Simulation summary

Task: estimate the r²SCAN-D4//ωB97X-D3(BJ) result for the gas-phase dissociation MoS3 → MoS2 + S (remark: not checked against measurements).
Answer: bond dissociation energy (BDE) at 0 K 4.38 eV

Task: estimate the r²SCAN+rVV10 result for single Al atom on Se-deficient freestanding monolayer InSe, one Se atom removed from the top surface (at the transition state for passing through).
Answer: energy cost of deforming the sheet 3.24 eV

Q: What does r²SCAN give for interstitial Mo in a-SiN:H with 20 at.% H (charge +1, mean over cells' lowest sites) (remark: the glass is a bond-switching model)?
A: The net atomic charge of Mo from Bader analysis is 1.54 e and the total magnetic moment is 3 μ_B.

Task: estimate the a mean-field microkinetic model on RPBE//rev-vdW-DF2 (worse than guessing on published processes) result for ABC-type thermal ALD of Al3Ta (A = TaI5, B = Al(N(CH3)2)3, C = H2) on Al3Ta(110) with Al termination (doses: 10 Pa for 2 s then 100 Pa for 10 s then 100 Pa for 10 s, with 5 s purges) (remark: this model missed its lab check; growth from the precursor alone may be false; some by-products' volatility is assumed; saturation is unsure, as dense layers rebuild the surface; growth, off the film's composition; the amount may depend on the film's assumed reach; the co-reactant alone keeps depositing its own metal).
Answer: net Al deposition per ALD cycle at 400 °C 1.1 atoms/nm² and net Ta deposition per ALD cycle at 400 °C 3.0 atoms/nm²

Q: What does rev-vdW-DF2 give for Ge_Co in CoSi2(111) (Si-terminated, site depth 0.7 Å) (Ge relaxes off the site)?
A: The z(Ge) − z(top atoms of clean surface) is 0.17 angstrom, the off-site relaxation distance of germanium is 0.85 angstrom, the nearest-neighbor Ge–Si distance is 2.43 angstrom, the partial charge on Ge from Bader analysis is -0.40 e and the maximum host-atom displacement Δr_max is 0.30 angstrom.

Task: estimate the ωB97X-D3(BJ) result for gaseous BF2I⁺ (doublet, cation of: difluoroiodoborane).
Answer: zero-point energy correction 0.267 eV

Task: estimate the r²SCAN+SOC result for YAu2Si2 [I4/mmm, #139] (remark: not checked against measurements).
Answer: ρλ along the a axis at constant λ 18.5 ×10⁻¹⁶ Ω m², (ρ₀λ)_c, constant mean free path 15.9 ×10⁻¹⁶ Ω m² and direction-averaged ρ₀λ product (constant mean free path approximation) 17.6 ×10⁻¹⁶ Ω m²

Task: estimate the r²SCAN + Landauer transport result for a (111) twin grain boundary in MnP-type NiSi decorated with interstitial C atoms (2.63 solute atoms per nm²) (remark: this method missed its lab check on pure metals' clean boundaries; the functionals differ widely on the added resistance; may not be converged).
Answer: additional specific resistance due to the solute -0.12 fΩ m², RA 1.43 fΩ m², mean electron reflectance 46.8 % and Landauer G/A 0.3258 ×10¹⁵ S/m²

Q: What does CCSD(T)//ωB97X-D3(BJ) give for the gas-phase silylation Zn(C2H5)2 + Si2H6 → Zn(C2H5)(SiH3) + SiH3CH2CH3 (remark: not checked against measurements)?
A: The H(products) − H(reactants) at 298 K is -35.2 kJ mol⁻¹.

Q: What does r²SCAN give for an O atom (bonded to 1 In and 3 Zn; 3.91 Å from the defect) at an O vacancy (charge +2; the missing O was bonded to 1 In and 3 Zn; nearest metals Zn at 2.0 Å, Zn at 2.3 Å, In at 2.6 Å, Zn at 2.7 Å and Zn at 3.3 Å) in amorphous indium-zinc oxide (1:3 In:Zn) (remark: such values missed their lab check; a learned potential made the glass)?
A: The oxygen-17 quadrupolar coupling C_Q is 0.83 MHz and the electric field gradient asymmetry parameter is 0.70.

Task: estimate the optB88-vdW//rev-vdW-DF2 result for the splitting of surface-bound MoO((CH3)3CN) into surface-bound MoO and (CH3)3CN fragments on the (110) face of molybdenum (remark: this method puts whole depositions too far uphill; a ligand is bound by another atom than usual).
Answer: Δ_rE for separately adsorbed species 0.21 eV

Q: What does r²SCAN give for an O atom (bonded to 3 In; to 3 In and 1 Zn without the defect; 1.52 Å from the defect) at an O vacancy holding two H (charge +2; as one H on metal and a hydroxyl; the missing O was bonded to 1 In and 2 Zn; nearest metals Zn at 1.9 Å, In at 2.2 Å, Zn at 2.4 Å, In at 3.1 Å and Zn at 3.6 Å) in a-InGaZnO (In:Ga:Zn = 2:1:3) (remark: not checked against measurements; a learned potential made the glass; without the cell's charged background, about 0.2 eV higher per unit of positive charge; with the core hole its sign may differ)?
A: The ΔE_B(O 1s, initial state) with respect to the pristine-film O average is 0.26 eV and the O 1s binding energy shift without final-state effects, relative to the same atom in the absence of the defect is 0.72 eV.

Q: What does optB88-vdW//r²SCAN+rVV10 give for Mo(CO)6 adsorbed on a full inhibitor layer of 2,2,6,6-tetramethyl-3,5-heptanedione (enol) (bound by Hthd → C11H19O2* + ½ H2; 1.3 per nm²), less one molecule per cell, on bare tungsten(110) (1.48 nm² cell) (remark: not checked against measurements; the adsorbed molecule has taken so much charge that it has all but reacted)?
A: The adsorption energy for molecular (undissociated) adsorption, negative if favorable is -4.77 eV.

Task: estimate the rev-vdW-DF2//r²SCAN+rVV10 result for the reaction Mo(NtBu)2(NMe2)2 → Mo(NtBu)2(NMe2)* + NMe2* (Mo(NtBu)2(NMe2)2 = bis(tert-butylimido)bis(dimethylamido)molybdenum) at a full inhibitor layer of ethanol (bound by EtOH → C2H5O* + ½ H2; 6.7 per nm²), less one molecule per cell, on TiN (100), bare (1.78 nm² cell) (remark: not checked against measurements).
Answer: saddle-point energy relative to the isolated reactants 1.58 eV, activation barrier from the adsorbed state 2.14 eV and TS energy on the inhibited surface relative to that on the uninhibited surface, each at its best site 3.76 eV

Q: What does PBEsol ΔSCF on r²SCAN+rVV10 geometries give for a surface Ru atom (bonded to 9 Ru, and to C and Si of the adsorbate; 0.2 Å above the adsorbate-free surface's top heavy atom) beside reacted SiMe3F (split into C2H6FSi (on Ru) and CH3 (on Ru)) on clean (0001) surface of ruthenium (coverage 0.99 per nm²) (remark: its lab check passed, but had no case like this; other products may be lower)?
A: The E_B(Ru 3d5/2) (E_F = 0, calibrated to one experimental line) is 279.78 eV and the XPS chemical shift of Ru 3d5/2 from the substrate component is -0.21 eV.

Task: estimate the LAK on r²SCAN geometries result for an In atom (bonded to 5 O; 2.41 Å from the defect) at an O vacancy holding two H (charge +2; as one H on metal and a hydroxyl; the missing O was bonded to 2 Ga and 1 Zn; nearest metals Ga at 2.0 Å, Zn at 2.1 Å, Ga at 2.5 Å, Ga at 3.1 Å and In at 3.4 Å) in amorphous InGaZnO4 (remark: such values missed their lab check, which had only other elements; a learned potential made the glass).
Answer: ¹¹⁵In C_Q 187 MHz